With DD-RSH-CAM, we obtain for Bi on Hf's site in HfSiO4 (I41/amd) a closest bismuth–oxygen distance, charge state +1 of 2.11 Å, a magnitude of the Bi displacement from its lattice site for defect charge +1 of 0.00 Å, a closest bismuth–oxygen distance, charge state 0 of 2.20 Å, a magnitude of the Bi displacement from its lattice site for defect charge 0 of 0.00 Å, a closest bismuth–oxygen distance, charge state -1 of 2.27 Å and a magnitude of the Bi displacement from its lattice site for defect charge -1 of 0.00 Å.
With r²SCAN, we obtain for Zr-site Bi in monoclinic ZrO2 a closest bismuth–oxygen distance, charge state +1 of 2.08 Å and a magnitude of the Bi displacement from its lattice site for defect charge +1 of 0.04 Å.